First-principles data

## beta-gallium sesquioxide in C2/m, #12, nearest-neighbor Ca_Ga–V_O pair, ground-state configuration in each charge state
DD-r2SCAN results
remark: not checked against measurements
lowest principal value of the elastic dipole tensor for q = -1, E_F = E_VBM (positive = expansive): 4.3 eV
middle eigenvalue of the elastic dipole tensor, charge state -1, E_F at the valence band maximum (positive for lattice expansion): 9.1 eV
largest elastic dipole eigenvalue at charge -1, Fermi energy at the valence-band maximum (positive if the lattice expands): 9.5 eV

## monoclinic zirconium(IV) oxide, nearest-neighbor Mg_Zr–Ta_Zr pair, ground-state configuration in each charge state
HSE06 results
remark: not checked against measurements
lowest principal value of the elastic dipole tensor for q = -1, E_F = E_VBM (positive = expansive): -8.6 eV
middle eigenvalue of the elastic dipole tensor, charge state -1, E_F at the valence band maximum (positive for lattice expansion): -5.4 eV
largest elastic dipole eigenvalue at charge -1, Fermi energy at the valence-band maximum (positive if the lattice expands): -3.2 eV

## hexagonal lanthanum sesquioxide, nearest-neighbor F_O–Zr_La pair, ground-state configuration in each charge state
HSE06 results
remark: not checked against measurements
lowest principal value of the elastic dipole tensor for q = +2, E_F = E_VBM (positive = expansive): -5.9 eV
middle eigenvalue of the elastic dipole tensor, charge state +2, E_F at the valence band maximum (positive for lattice expansion): -2.9 eV
largest elastic dipole eigenvalue at charge +2, Fermi energy at the valence-band maximum (positive if the lattice expands): 1.0 eV

## sapphire (aluminum(III) oxide), nearest-neighbor Hf_Al–La_Al pair, ground-state configuration in each charge state
DD-r2SCAN results
remark: the supercell may bias an open shell's anisotropy; not checked against measurements
lowest principal value of the elastic dipole tensor for q = -1, E_F = E_VBM (positive = expansive): 40.3 eV
middle eigenvalue of the elastic dipole tensor, charge state -1, E_F at the valence band maximum (positive for lattice expansion): 62.0 eV
largest elastic dipole eigenvalue at charge -1, Fermi energy at the valence-band maximum (positive if the lattice expands): 72.1 eV

## diamond cubic elemental silicon in Fd-3m, #227, nearest-neighbor B_Si–S_Si pair, ground-state configuration in each charge state
DD-r2SCAN results
lowest principal value of the force dipole tensor at defect charge q = 0 (positive when it dilates the crystal): -12.2 eV
median of the three elastic dipole tensor eigenvalues for the defect with charge 0 (positive when the crystal tends to expand): -12.2 eV
largest eigenvalue of the defect force-dipole tensor at charge 0 (positive when the defect expands the lattice): 1.6 eV

## 4H-carborundum, nearest-neighbor F_C–Mg_Si pair, ground-state configuration in each charge state
DD-r2SCAN results
remark: not checked against measurements
lowest principal value of the elastic dipole tensor for q = -1, E_F = E_VBM (positive = expansive): 0.3 eV
middle eigenvalue of the elastic dipole tensor, charge state -1, E_F at the valence band maximum (positive for lattice expansion): 10.3 eV
largest elastic dipole eigenvalue at charge -1, Fermi energy at the valence-band maximum (positive if the lattice expands): 34.7 eV

## monoclinic HfO2 in P21/c, Nb on Hf's site next to Si on Hf's site, in its lowest form at each charge
HSE06 results
remark: the supercell may bias an open shell's anisotropy; not checked against measurements
lowest principal value of the force dipole tensor at defect charge q = 0 (positive when it dilates the crystal): -19.1 eV
median of the three elastic dipole tensor eigenvalues for the defect with charge 0 (positive when the crystal tends to expand): 1.0 eV
largest eigenvalue of the defect force-dipole tensor at charge 0 (positive when the defect expands the lattice): 3.7 eV

## rutile tin(IV) oxide in P4_2/mnm, #136, Cd_Sn defect, ground-state configuration in each charge state
HSE06 results
remark: not checked against measurements
lowest principal value of the elastic dipole tensor for q = -2, E_F = E_VBM (positive = expansive): 10.6 eV
middle eigenvalue of the elastic dipole tensor, charge state -2, E_F at the valence band maximum (positive for lattice expansion): 16.2 eV
largest elastic dipole eigenvalue at charge -2, Fermi energy at the valence-band maximum (positive if the lattice expands): 17.4 eV

## cubic Sc2O3 in Ia-3, Al on Sc's site next to a vacancy of O, in its lowest form at each charge
DD-r2SCAN results
remark: not checked against measurements
lowest principal value of the force dipole tensor at defect charge q = 0 (positive when it dilates the crystal): -11.2 eV
median of the three elastic dipole tensor eigenvalues for the defect with charge 0 (positive when the crystal tends to expand): -8.4 eV
largest eigenvalue of the defect force-dipole tensor at charge 0 (positive when the defect expands the lattice): -8.0 eV

## cubic gallium monophosphide, nearest-neighbor Zn_Ga–V_P pair, ground-state configuration in each charge state
r2SCAN results
remark: not checked against measurements
lowest principal value of the force dipole tensor at defect charge q = 0 (positive when it dilates the crystal): -9.9 eV
median of the three elastic dipole tensor eigenvalues for the defect with charge 0 (positive when the crystal tends to expand): -2.6 eV
largest eigenvalue of the defect force-dipole tensor at charge 0 (positive when the defect expands the lattice): -1.9 eV

## cubic boron nitride, nearest-neighbor Be_B–Mg_B pair, ground-state configuration in each charge state
HSE06 results
remark: the pair may not be bound; not checked against measurements
lowest principal value of the elastic dipole tensor for q = -2, E_F = E_VBM (positive = expansive): 29.6 eV
middle eigenvalue of the elastic dipole tensor, charge state -2, E_F at the valence band maximum (positive for lattice expansion): 34.5 eV
largest elastic dipole eigenvalue at charge -2, Fermi energy at the valence-band maximum (positive if the lattice expands): 36.1 eV

## α-quartz silicon(IV) oxide, nearest-neighbor S_O–F_i pair, ground-state configuration in each charge state
HSE06 results
remark: not checked against measurements
lowest principal value of the elastic dipole tensor for q = +1, E_F = E_VBM (positive = expansive): 0.7 eV
middle eigenvalue of the elastic dipole tensor, charge state +1, E_F at the valence band maximum (positive for lattice expansion): 3.5 eV
largest elastic dipole eigenvalue at charge +1, Fermi energy at the valence-band maximum (positive if the lattice expands): 9.4 eV

## ZrSiO4 in I41/amd, Al on Si's site next to a vacancy of O, in its lowest form at each charge
HSE06 results
remark: the supercell may bias an open shell's anisotropy; not checked against measurements
lowest principal value of the force dipole tensor at defect charge q = 0 (positive when it dilates the crystal): 0.6 eV
median of the three elastic dipole tensor eigenvalues for the defect with charge 0 (positive when the crystal tends to expand): 0.8 eV
largest eigenvalue of the defect force-dipole tensor at charge 0 (positive when the defect expands the lattice): 7.3 eV

## rhombohedral lanthanum aluminium oxide in R-3c, #167, P_i defect, at the global minimum of its migration energy profile
DD-r2SCAN results
remark: rough, as the host's stress is far from linear; depends on the cell's size; a rival form or path lies close; not checked against measurements
lowest principal value of the elastic dipole tensor for q = -1, E_F = E_VBM (positive = expansive): 30.8 eV
middle eigenvalue of the elastic dipole tensor, charge state -1, E_F at the valence band maximum (positive for lattice expansion): 35.3 eV
largest elastic dipole eigenvalue at charge -1, Fermi energy at the valence-band maximum (positive if the lattice expands): 53.6 eV

## hafnon (hafnium(IV) silicate), nearest-neighbor Al_Si–H_i pair, ground-state configuration in each charge state
HSEsol results
remark: not checked against measurements
lowest principal value of the force dipole tensor at defect charge q = 0 (positive when it dilates the crystal): 4.0 eV
median of the three elastic dipole tensor eigenvalues for the defect with charge 0 (positive when the crystal tends to expand): 9.1 eV
largest eigenvalue of the defect force-dipole tensor at charge 0 (positive when the defect expands the lattice): 12.8 eV

## ordered Hf0.5Zr0.5O2 in Pc, #7, nearest-neighbor La_Hf–Y_Zr pair, ordered alloy, ground-state structure in each charge state
DD-r2SCAN results
remark: the pair may not be bound; not checked against measurements
lowest principal value of the elastic dipole tensor for q = -2, E_F = E_VBM (positive = expansive): 24.0 eV
middle eigenvalue of the elastic dipole tensor, charge state -2, E_F at the valence band maximum (positive for lattice expansion): 30.3 eV
largest elastic dipole eigenvalue at charge -2, Fermi energy at the valence-band maximum (positive if the lattice expands): 41.0 eV